First-principles data

non-polar orthorhombic (Pbcn) HfO2 with S on 6.25% of the anion sites, stress-free, Hf32O60S4 cell
functional: r2SCAN+rVV10
mean Hf charge state from Bader partitioning, positive for electron loss: 2.71 e
mean O charge state from Bader partitioning, positive for electron loss: -1.36 e
mean S charge state from Bader partitioning, positive for electron loss: -1.19 e